First-principles data

[SevenNet-0 (machine-learned potential)] CdZn3O4 in Cm, (010) surface, 6.6 Å film: surface formation energy = 0.7 J m⁻²